First-principles data

in-plane diffusion of the N interstitial within the (131) twin boundary in C54 TiSi2, a shortest, c longest
functional: RPBE
remark: not checked against measurements
ΔE_seg (reference: same defect in bulk TiSi2, negative = segregation favored): -0.97 eV

amorphous In-Ga-Zn-O (In:Ga:Zn = 5:1:3), O atom (bonded to 1 Ga and 3 Zn; 3.06 Å from the defect) at an O vacancy holding one H (charge -1; as H on metal; the missing O was bonded to 4 In; nearest metals In at 1.7 Å, In at 1.8 Å, In at 2.2 Å, In at 2.4 Å and Zn at 3.2 Å)
functional: LAK on r2SCAN geometries
remark: such values missed their lab check; a learned potential made the glass; it may ionize in a larger cell; metals trap two of the electrons, and in HSE06 such forms are almost never as stable as charge +1
electric quadrupole coupling constant C_Q of the O-17 nucleus: -1.41 MHz

6-atom zinc cluster on the (111) surface of rhodium, adsorbed without reacting with the surface
functional: RPBE
remark: the same calculation in r2SCAN+rVV10 missed its lab check; a larger cell may hold a lower, longer shape
E(heaped or upright) − E(flat-lying): 0.73 eV

a-As2Se3, reaction Se-Se + H2 → Se-H + H-Se of one molecule with one Se-Se bond, at one 2.36 Å bond picked as typical, with the attacked Se bonded to 1 Se and 1 As, and the leaving Se to 1 Se and 1 As at an angle of 97° to the bond, at the transition state
functional: r2SCAN+rVV10
remark: a learned potential made the glass; other bonds change too
imaginary frequency ν‡ with the rest of the glass network frozen: 225 1/cm
attacked selenium to leaving selenium distance: 4.08 angstrom
distance of the molecule's attacking hydrogen atom from the attacked selenium atom: 1.96 angstrom
distance between the molecule's attacking and transferred hydrogen atoms: 0.83 angstrom
distance of the transferred hydrogen atom from the leaving selenium atom: 2.04 angstrom

SiH3N(CH3)2 on Cp-covered CoSi(100) (mixed Co/Si termination, initially 1.9 Cp ligands per nm²), surface cell area 1.56 nm²
functional: RPBE//rev-vdW-DF2
remark: the same calculation in rev-vdW-DF2 missed its lab check on clean surfaces; it may split as it lands
energy of adsorption (negative = exothermic): -0.42 eV

zinc-blende CdS (F-43m), interstitial Fe, with the pure elements as reservoirs
functional: r2SCAN with HSE06 band edges
remark: a lower state may be missing; not checked against measurements
E_form (EF at midgap): 0.89 eV
stable charge state q at midgap EF: 2 e

pristine bixbyite Y2O3(111) surface, top Y atom (originally bonded to 5 O) carrying 3 SCH3 (the surface has 3 H on its O atoms), 1.94 nm² surface cell
functional: r2SCAN+rVV10
remark: a state may be metastable
Bader charge of the Y atom: 2.15 e
combined Bader charge of the ligands: -2.25 e
Δz of the Y atom (positive outward): 0.09 angstrom
shortest Y-surface bond distance, d_min: 2.13 angstrom
number of remaining Y–surface bonds: 4

the reaction Zr(MeCp)2* → Zr(cyclo[C(CH3)CHCCHCH])(MeCp)* + H* on Al-terminated D023-ZrAl3(110)
functional: harmonic transition-state theory on RPBE//rev-vdW-DF2
remark: an adsorbate's ring lies on the surface, and has nearly left its metal; the barrier may be too low, as DFT didn't follow the whole path
log10(k_rev/s⁻¹) at 300 °C, per site at unit coverages: 2.7

amorphous Ga2O3, Ga atom (bonded to 4 O; 3.01 Å from the defect) at interstitial H (charge +1; as a hydroxyl; nearest metals Ga at 2.3 Å, Ga at 2.4 Å, Ga at 2.7 Å, Ga at 2.7 Å and Ga at 3.0 Å)
functional: r²SCAN
remark: such values missed their lab check; a learned potential made the glass
⁷¹Ga quadrupolar coupling constant C_Q: 12.2 MHz
EFG asymmetry parameter η: 0.77

silicon (111) surface, fully fluorine-terminated with one F per top Si atom, after adsorbing 5.2 F per nm², reaction F(g) → F(surface), 1.15 nm² surface cell
functional: r2SCAN+rVV10
remark: this method missed its lab check on metals; a rebuilt layer, which a real surface needn't reach
integral reaction energy at this coverage, averaged from zero coverage: -4.79 eV

extra Ti atom in fluorosilicate glass (SiOF) with 7% F, charge state +3, EF at midgap, averaged over the lowest-energy site of each cell
functional: r²SCAN
remark: not checked against measurements; the glass is a bond-switching model
solution energy relative to bulk Ti: 4.49 eV
incorporation energy relative to an isolated Ti atom: -0.15 eV

Rh(C2H4)2 adsorbed on Al/Rh-terminated RhAl(110) precovered with 5.9 AlCl per nm², 1.01 nm² cell
functional: rev-vdW-DF2
remark: this method missed its lab check on clean surfaces
E_f [reference phases: Rh(s), CH4(g), H2(g)]: 2.82 eV
change in adsorption energy relative to the clean surface (positive = weaker binding): -0.40 eV

gaseous YCl3(CO), name: carbonyltrichloroyttrium
functional: binary-encounter-Bethe (BEB) theory on G0W0 levels//ωB97X-D3(BJ)
remark: not checked against measurements
total electron ionization (EI) cross-section maximum: 17.3 Å²
electron energy at the ionization cross section maximum: 71 eV

an SnS-type monolayer of SnGeSeTe (Ge and Se above, Sn and Te below), in a form with no polar shift, on its own relaxed lattice
functional: r²SCAN
remark: not checked against measurements; the gap closes away from the polar form, so it's sensitive to the k-mesh
energy relative to the polar phase: 258.16 meV per 4-atom cell

amorphous Al2SiO5, reaction Al-O + HBr → Al-Br + H-O of one molecule with one Al-O bond, at one 1.92 Å bond picked for a low transition state and for a low product, with the attacked Al bonded to 5 O, and the leaving O to 3 Al at angles of 124° and 127° to the bond, in the product
functional: r2SCAN+rVV10
remark: a learned potential made the glass; other bonds change too
atoms-in-molecules (AIM) charge on the Al undergoing attack: 2.48 e
leaving O Bader charge: -1.52 e
net Bader charge on the reacting molecule's Br: -0.72 e
QTAIM charge of the transferred H atom: 0.61 e

gaseous FeI(CO)3, name: tricarbonyliodoiron
functional: binary-encounter-Bethe (BEB) theory on G0W0 levels//ωB97X-D3(BJ)
remark: not checked against measurements; a ground state's spin is unsure
total electron-impact ionization cross section Q_ion(70 eV): 17.5 Å²
total electron-impact ionization cross section Q_ion(100 eV): 17.6 Å²
total electron-impact ionization cross section Q_ion(200 eV): 14.9 Å²
total electron-impact ionization cross section Q_ion(500 eV): 9.28 Å²
total electron-impact ionization cross section Q_ion(1000 eV): 5.78 Å²

In vacancy near the interface of HfO2 on an In-terminated InAs(001) surface, cation-terminated InAs(001)/HfO2, lower face, interface 2, 1.0 Å inside the InAs, 2 As + 2 O site coordination
functional: HSE
remark: one site in one model; a metastable level; the defect moves or rebonds away from this site; this method missed its lab check; includes rebonding
1D configuration coordinate offset ΔQ, charge states +2/+1: 12.7 amu^½ Å

cubic molybdenum (Im-3m), substitutional Al-P pair (both on Mo sites), 108 atoms in the defect-free supercell
functional: PBEsol on rescaled r2SCAN geometries
remark: not checked against measurements; may not be converged with the k-mesh; only an order of magnitude, with no vibrational entropy
log10 of the equilibrium association constant K = [XY]/([X][Y]) in dilute solution at 100 °C (pair and free-solute concentrations per host atom): 1.8
log10 of the equilibrium association constant K = [XY]/([X][Y]) in dilute solution at 400 °C (pair and free-solute concentrations per host atom): 1.6

unmodified AlN (10-10) surface, ordered monolayer of the phosphonic acid C2H7O3P (R-PO(OH)2 → RPO3H* + H*, R = ethyl, H* on a surface anion), 2.59 molecules/nm², 2 per cell
functional: rev-vdW-DF2
remark: this kind of calculation missed its lab check; protons moved, so the layer isn't quite the equation's product
monolayer thickness (top atom of the uncoated surface to top atom of the molecules, excluding H): 4.1 angstrom

amorphous ternary oxide containing indium and zinc in a mole ratio of 5 to 1, H on metal at an O vacancy holding one H (charge +1)
functional: r²SCAN
remark: such values missed their lab check, which had only other elements; a learned potential made the glass; some sites include a lasting rearrangement of the glass
²H nuclear quadrupole coupling constant C_Q (mean absolute value, 21 sites): 0.046 MHz
minimum magnitude of the ²H quadrupolar coupling constant C_Q over 21 sites: 0.014 MHz
highest absolute value of C_Q(²H) across 21 sites: 0.078 MHz
1σ width of the distribution of ²H quadrupolar coupling (C_Q) magnitudes over 21 sites: 0.014 MHz
⟨abs(C_Q)⟩ of ²H over 10 sites bonded to 2 In: 0.048 MHz
⟨abs(C_Q)⟩ of ²H over 4 sites bonded to 3 In: 0.043 MHz

amorphous ternary oxide containing indium and gallium in a mole ratio of 3 to 1, O atom (bonded to 4 In; 3.84 Å from the defect) at interstitial H (charge +1; as a hydroxyl; nearest metals In at 2.6 Å, In at 2.6 Å, In at 2.6 Å, In at 2.8 Å and In at 3.2 Å)
functional: HSE06 on r2SCAN geometries
remark: such values missed their lab check; a learned potential made the glass; includes a lasting rearrangement of the glass; the sign means little, as η is near 1
electric quadrupole coupling constant C_Q of the O-17 nucleus: 3.52 MHz

monoclinic HfO2(-111) hydroxylated to 2.3 bridged and 2.3 terminal OH groups/nm², surface Hf atom (bonded to 7 O; 1.6 Å below the adsorbate-free surface's top heavy atom) beside intact adsorbed GeCl4, surface coverage 0.76 nm⁻²
functional: HSE06 ΔSCF on r2SCAN+rVV10 geometries
remark: its lab check passed, but had no case like this; its calibration, in a metal, may not carry over; at best metastable, as a reacted form is lower; less sure for a transition metal in a compound
Hf 4f7/2 core ionization energy (relative to the vacuum level of the surface with no adsorbate, calibrated using one experimental peak): 21.57 eV

2H-stacked MoSe2 (P63/mmc) in which vanadium substitutes for 4.17% of the molybdenum atoms (impurity density 6.7×10²⁰ cm⁻³), layered crystal in bulk form, neutral dopant superlattice, r2SCAN+rVV10 cell parameters of the undoped host, SOC excluded
functional: HSE06 on r2SCAN+rVV10 geometries
remark: this method missed its lab check
calculated dopant-induced band-gap change ΔEg between host-derived band edges: -0.072 eV

clean Co(0001), ordered monolayer of the sulfonic acid C6H6O3S (R-SO3H → RSO3* + ½ H2, R = phenyl)
functional: rev-vdW-DF2
remark: this kind of calculation missed its lab check
surface density that minimises the energy per adsorbed molecule (3.17, 3.81 and 4.76 compared): 4.76 molecules/nm²

alpha-cristobalite SiO2 (101) surface carrying 4.9 × 10¹⁴ single silanols/cm², band of the Hf-O stretch of OH bonded to Hf (mixed with the motion of the slab's own bonds; the higher in wavenumber of 2 such; one mode per cell) at the reacting site after the step Hf-O-H* + SiH(NMe2)3 → Hf-O-SiH(NMe2)2* + HNMe2 (earlier: HfCl4 binds at O-H and loses Cl as HCl, then H2O replaces the grafted group's Cl with OH, releasing HCl (three times)), cell area 1.6 nm²
functional: r2SCAN+rVV10
remark: not checked against measurements; the product may have lower forms; less sure, as it couples to atoms that were held
infrared intensity per cell for polarization perpendicular to the surface: 27 km/mol

H/diamond(111) (one H on each outermost C), band of the skeletal bend at N bonded to two C and Hf (mixed with the skeletal bend at Hf bonded to C and three N; symmetric Hf-N stretch of N bonded to two C and Hf; one mode per cell) at the reacting site after the step C-H* + Hf(NMe2)4 → C-Hf(NMe2)3* + HNMe2, cell area 0.9 nm²
functional: r2SCAN+rVV10
remark: the product may have lower forms
harmonic frequency: 325 1/cm
harmonic wavenumber after deuteration (H → D): 284 1/cm

Al at the coincidence interface of W(001) with TiN(001), one solute atom per 0.80 nm², matched at 8:9 surface cells, rotated by 45°, TiN strained by -0.2% and -0.2%
functional: r²SCAN
remark: not checked against measurements; an idealized interface, with no sites tried inside the TiN
segregation energy at the most stable site, relative to a substitutional site in bulk W (negative = favorable segregation): -1.00 eV

F-43m GaSb containing 2.7×10²⁰ cm⁻³ of Zn_Ga defects (1.56% of Ga sites), periodically arranged neutral impurities, cell dimensions from r2SCAN+rVV10 for the undoped crystal, no spin-orbit interaction
functional: r²SCAN
remark: not checked against measurements
folding-corrected band slope dE/dk at the Fermi surface relative to the undoped band's: 0.99
spectral weight retained by the unfolded band at EF: 98 %
Zn contribution to the band at the Fermi level: 0.8 %
pre-doping band weight on the replaced atom at EF: 0.4 %

CH4 adsorbate on a fluorinated wz-ZnO(0001) slab with 5.6 bridging F per nm², molecular adsorption, coverage 0.92 nm⁻²
functional: r2SCAN+rVV10
remark: not checked against measurements; the slab has an unscreened polarization field
adsorption energy, defined as E(adsorbate/surface) − E(surface) − E(free adsorbate): -0.35 eV

underdense amorphous InGaZnO4 of density 5.24 g/cm³, O atom (bonded to 1 In and 2 Zn; 3.86 Å from the defect) at an O vacancy with one H 2.3 Å away (charge +1; as H on metal; the missing O was bonded to 1 In, 1 Ga and 1 Zn; the metals nearest to the vacant site are In at 2.1 Å, Zn at 2.4 Å, Ga at 3.3 Å, In at 3.5 Å and Zn at 3.7 Å)
functional: r²SCAN
remark: not checked against measurements; a learned potential made the glass; includes a lasting rearrangement of the glass; without the cell's charged background, about 0.2 eV higher per unit of positive charge; with the core hole its sign may differ
ΔEB(O 1s, initial state) with respect to the pristine-film O average: -0.62 eV
defect-induced initial-state shift in the O 1s binding energy of the same atom: -0.05 eV

amorphous In-Ga-Zn-O (In:Ga:Zn = 1:4:1), O atom (bonded to 2 Ga and 1 Zn at 1.82 to 2.00 Å), melt-quench model no. 3, without defects
functional: r2SCAN with semicore states
remark: such values missed their lab check; a learned potential made the glass
electric quadrupole coupling constant C_Q of the O-17 nucleus: 5.88 MHz

amorphous ternary oxide containing indium and zinc in a mole ratio of 2 to 1, H atom (of a hydroxyl; nearest O at 0.972 and 2.11 Å; its O has Zn at 1.90 Å (which has 4 O), Zn at 2.18 Å (5 O), Zn at 2.30 Å (5 O)) at interstitial H (charge -1; as a hydroxyl; nearest metals Zn at 2.4 Å, Zn at 2.7 Å, Zn at 2.7 Å, In at 2.8 Å and In at 2.9 Å)
functional: LAK on r2SCAN geometries
remark: such values missed their lab check, which had only other elements; a learned potential made the glass; it may ionize in a larger cell; metals trap two of the electrons, and in HSE06 such forms are almost never as stable as charge +1; includes a lasting rearrangement of the glass
²H QCC (C_Q): 0.276 MHz
EFG asymmetry parameter η: 0.03